O3-NaVS2 (R-3m), on the lattice of NaCrS2 by PET-OMat-S (machine-learned potential) (remark: without LO-TO splitting) → highest zone-center phonon 294 cm⁻¹
SnSi3 (P-4m2) by PET-OMAD-S (machine-learned potential) → lowest optical phonon at the zone centre (negative if imaginary) 84.23 cm⁻¹
MgZnSSe (P3m1), +2.4% biaxial strain in the (0001) plane, other dimensions held by MACE-MPA-0 (machine-learned potential) → energy relative to the unstrained cell 10.67 meV/atom, mean in-plane stress, positive in tension 2.872 GPa
orthorhombic TiMnSi (Pnma) by PBE → calculated gap between filled and empty bands at the mesh's k-points, which can be wider than the band gap (0 if under 0.1 eV) 0.00 eV
TaRe2Mo2P5 (Amm2), at 7.5 GPa by LDA → density of states within about 0.2 eV of the Fermi level 0.510 states/eV per atom
tetragonal In₂PN (P4̄m2) by PBE → lowest optical phonon at the zone centre (negative if imaginary) 84.98 cm⁻¹
monoclinic Cu₂GeO₂ (C2/c) by PBEsol → calculated band gap 0.92 eV
trigonal Cd₂Zn₂S₃Se (P3m1) by GW (G0W0 from PBE) → calculated smallest direct gap 1.906 eV
monoclinic CoNiAl (Cm), -1% biaxial strain in the (001) plane by PET-OMat-S (machine-learned potential) → volume 11.5 Å³ per atom
HfTi2Se5Te, sheet, on the lattice of HfZr2Se5Te by PBEsol → calculated band gap 0.00 eV
rhombohedral AgAsNF (R3m), on the lattice of NaAsNF by PBE+D3(BJ) → calculated smallest direct gap 1.366 eV
tetragonal ordered Na₂Mg₀.₅Cd₀.₅ (I422) by WC → density of states within about 0.2 eV of the Fermi level 0.454 states/eV per atom
rhombohedral Cd₂Hg₆SeSTe₆ (R3m) by PBEsol → volume 32.6 Å³ per atom
HfGeTi2O8 (Pmm2), on the lattice of HfZrTi2O8 by B3LYP+D3(BJ) → calculated smallest direct gap 2.988 eV
monoclinic HfMoO₅ (C2/m) by r²SCAN → volume 14.3 Å³ per atom
cubic ZnMn₂Se₄ (Fd3̄m) by PBE → density of states within about 0.4 eV of the Fermi level 0.413 states/eV per atom, spin polarisation near the Fermi level 61.85 %, largest spin moment on one atom 4.090 μB